DFT results

Ir4Si4Ta2TiZr (Pm, monoclinic), -3% isotropic strain within the (001) plane
functional: r2SCAN+rVV10
DOS within ~0.4 eV of EF: 0.469 states/eV per atom

N6Nb5Ti (P-3m1, trigonal)
functional: PBE
DOS within ~0.4 eV of EF: 0.469 states/eV per atom